DFT results

Calculations on As$_{2}$Te$_{3}$O$_{11}$ (P$\bar{1}$) with r2SCAN and r2SCAN+rVV10 yield an electronic dielectric constant of 3.97, an ε$_{0}$ − ε$_{∞}$ of 12.7, an optical index n of 1.99, a birefringence magnitude of 0.350, a reflectance R (hν < E$_{g}$) of 0.110 and an α$_{e}$ of 27.5 Å³ per formula unit.